First-principles data

| formula | space group | case | functional | remark | depth of the conduction band minimum below the vacuum level in semilocal DFT [eV] | ionization potential (semilocal DFT) [eV] | experiment |
|---|---|---|---|---|---|---|---|
| (11-1)-oriented Cd2Zn2Te3Se surface | C2, monoclinic | - | r²SCAN+rVV10 | - | 4.08 | 5.48 | - |
| (100)-oriented Ca2Ni3O8 surface | C2/m, monoclinic | - | r²SCAN+U+rVV10 | about 3.5 eV more on a face of like energy; a learned potential puts a cut that couldn't be used 0.40 J/m² lower | 1.90 | 3.04 | - |
| (001)-oriented Sr3Al2O6 surface | I4/mmm, tetragonal | - | r²SCAN+rVV10 | - | 1.08 | 3.69 | - |
| (100)-oriented BaSrInSbO6 surface | F-43m, cubic | - | r²SCAN+rVV10 | from the mean of two faces 1.2 eV apart; the crystal distorts in a learned potential | 3.14 | 5.17 | - |
| (10-10)-oriented Tl3AsO4 surface | P6_3, hexagonal | - | DFT-r2SCAN | - | 2.65 | 5.53 | - |
| CaY2O4 | Fd-3m | (100) surface | DFT-r2SCAN | - | 0.49 | 5.29 | - |
| (111)-oriented Rb3CoF6 surface | Fm-3m, cubic | - | r²SCAN+rVV10 | about 1.8 eV more on a face of like energy; the crystal distorts in a learned potential | 0.95 | 3.70 | - |
| (010)-oriented TmAgW2O8 surface | P2/c, monoclinic | - | DFT-r2SCAN | 4f levels left out | 3.97 | 6.23 | - |
| Ba2SmInSe5 | Cmc21 | (010) surface | r²SCAN+rVV10 | 4f levels left out | 4.54 | 6.06 | - |
| (0001)-oriented ilmenite-type CdGeO3 surface | - | - | r²SCAN+rVV10 | - | 3.49 | 5.84 | - |
| hardystonite (Ca2ZnSi2O7) | - | (101) face | r²SCAN+rVV10 | - | 1.93 | 6.61 | - |
| (101)-oriented orthorhombic InS surface | - | - | r²SCAN+rVV10 | - | 3.94 | 5.35 | - |
| (0001)-oriented MgC2S2O6F6 surface | R-3, rhombohedral | - | r²SCAN+rVV10 | - | 0.63 | 8.32 | - |
| (001)-oriented Au3SnP7 surface | P2_1/m, monoclinic | - | r²SCAN+rVV10 | - | 4.51 | 4.61 | - |
| (010)-oriented Ba2TaN3 surface | C2/c, monoclinic | - | r²SCAN+rVV10 | - | 0.07 | 2.37 | - |
| Li2MgCdP2 | P-4m2 | (100) surface | r²SCAN+rVV10 | about 0.5 eV more on a face of like energy | 2.69 | 4.37 | - |
| Hg4BeSe5 | I-4 | (100) surface | r²SCAN+rVV10 | - | 5.22 | 5.34 | - |
| (10-1)-oriented Mg5ZnO6 surface | C2/m, monoclinic | - | DFT-r2SCAN | - | 0.65 | 5.15 | - |
| (110)-oriented MgPo surface | F-43m, cubic | - | r²SCAN+rVV10 | - | 3.91 | 5.66 | - |
| (001)-oriented MgZrN2 surface | I4_1/amd, tetragonal | - | r²SCAN+rVV10 | - | 3.50 | 4.43 | - |
| MoSeS | P-3m1 | (0001) surface | r²SCAN+rVV10 | about 0.7 eV more on a face of like energy | 3.95 | 4.83 | - |
| (10-10)-oriented LiI surface | P6_3mc, hexagonal | - | r²SCAN+rVV10 | - | 1.88 | 6.92 | LiI (Fm-3m): electron affinity = 1.4 eV, ionisation energy = 7.3 eV (photoemission threshold) |
| (010)-oriented MgAl2GeN4 surface | Pmn2_1, orthorhombic | - | DFT-r2SCAN | about 0.4 eV less on a face of like energy | 1.76 | 5.84 | - |
| ZnGa2SiSb4 | I-42m | (102) surface | r²SCAN+rVV10 | - | 4.04 | 4.70 | - |
| (001)-oriented BiSb3S6 surface | Pmc2_1, orthorhombic | - | r²SCAN+rVV10 | from the mean of two unlike faces | 4.22 | 5.63 | - |
| (001)-oriented ordered Hf0.75Ti0.25O2 surface | I-42m, tetragonal | - | DFT-r2SCAN | about 0.6 eV less on a face of like energy | 4.11 | 8.06 | - |
| (101)-oriented NbBO4 surface | I4_1/amd, tetragonal | - | r²SCAN+rVV10 | about 0.7 eV more on a face of like energy | 4.17 | 7.33 | - |
| (100)-oriented RhNbO4 surface | I4_1md, tetragonal | - | r²SCAN+rVV10 | - | 5.06 | 6.27 | - |
| (0001)-oriented LiScS2 surface | R-3m, rhombohedral | - | r²SCAN+rVV10 | about 1.3 eV more on a face of like energy | 2.56 | 4.39 | - |
| BiO2 | C2/c | (110) surface | r²SCAN+rVV10 | - | 4.39 | 5.75 | - |
| (100)-oriented CsNbSBr4 surface | C2, monoclinic | - | r²SCAN+rVV10 | - | 5.10 | 7.09 | - |
| (001)-oriented scheelite-type YVO4 surface | - | - | r²SCAN+rVV10 | - | 4.40 | 7.57 | - |